DFT results

At the DFT (r2SCAN) level, Zn₄Rh₄Y₃ in Immm, orthorhombic shows a field gradient Vzz (Zn) of -1.97 ×10²¹ V/m², a field gradient's asymmetry (Zn) of 0.46, a quadrupole coupling size (Zn) of 5.82 MHz and a highest NQR line (Zn) of 1.68 MHz. At the r2SCAN+rVV10 level, RbPbTaS4 in P21/m shows a mean Bader basin volume (Rb) of 28.5 Å³, a mean Bader basin volume (Pb) of 24.6 Å³, a mean Bader basin volume (Ta) of 14.2 Å³ and a mean Bader basin volume (S) of 34.0 Å³. According to DFT (r2SCAN), RuSrRbO₃ in C2/m, monoclinic has a largest spin moment within a sphere of 1.49 μB. According to DFT (r2SCAN), Zn₃AuIr₂Y₃ in P6̄2m, hexagonal has an electrons per atom (filled shells, Zn 3d) of 10 and a band centre from the Fermi level (filled shells, Zn 3d) of -7.36 eV.